Task: estimate the binary-encounter-Bethe (BEB) theory on G0W0 levels//ωB97X-D3(BJ) result for gaseous SbEtCl2 (name: dichloro(ethyl)antimony) (remark: this method missed its lab check).
Answer: maximum total ionisation cross section by electron impact 17.5 Å²

Q: What does r2SCAN with a full core hole give for an O atom (neighbours Zn at 1.98 Å (which has 4 O), Zn at 1.99 Å (4 O), Zn at 2.01 Å (4 O), In at 2.18 Å (3 O); 1.54 Å from the defect) at an O vacancy (charge 0; the missing O was bonded to 1 In, 1 Ga and 2 Zn; nearest metals In at 1.6 Å, Ga at 1.9 Å, Zn at 2.1 Å, Zn at 2.1 Å and Zn at 3.5 Å) in amorphous In-Ga-Zn oxide (In:Ga:Zn = 1:3:6) (1 eV broadening, energy scale calibrated to ZnO's measured peak) (remark: not checked against measurements; a learned potential made the glass)?
A: The O K-edge XAS peak cross-section (1st of 3 peaks) is 1.22 Mb, the maximum cross-section σ_max of O K-edge absorption peak 2 of 3 is 0.52 Mb and the σ_peak (O K-edge XAS, peak 3 of 3) is 0.44 Mb.

Task: estimate the DD-PBE0 result for an O vacancy in amorphous In-W oxide (In:W = 14:1) (mean over sites) (remark: a learned potential made the glass; not checked against measurements; only 9 of 24 sites gave a value; in r2SCAN it would probably ionise first at most sites; a larger cell would probably lower r2SCAN's barrier at most sites).
Answer: lowest single-step vacancy migration energy, charge state 0 1.74 eV

Q: What does r2SCAN+rVV10 give for the (110) surface of rutile SnO₂, bare before adsorption, with 3.1 H per square nanometre (1.29 nm² supercell) (remark: a rebuilt layer, which a real surface needn't reach; electrons probably enter the slab's conduction band, so it's sensitive to the cell and method; from a provisional projection; sensitive to the slab's thickness)?
A: The arithmetic mean of the H-O ICOHP over added H atoms bonded to 1 O is -9.24 eV and the avg. H-O bond order from ICOBI, added H on 1 O is 0.79.